Simulation summary

| Formula | Case | Functional | Remark | EB(Ru 3d5/2) (EF = 0, calibrated to one experimental line) [eV] | Ru 3d5/2 binding energy shift relative to the substrate peak [eV] |
|---|---|---|---|---|---|
| Ru(0001), with a quarter layer of O in hcp hollows (2×2) | surface Ru atom (bonded to 9 Ru, and to O of the adsorbate; 1.1 Å below the adsorbate-free surface's top heavy atom; one of 2 alike) beside intact adsorbed Hf(OtBu)4, coverage 0.57 per nm² | RPBE ΔSCF on r2SCAN+rVV10 geometries | its lab check passed, but had no case like this; a bond of the surface opens | 279.66 | -0.34 |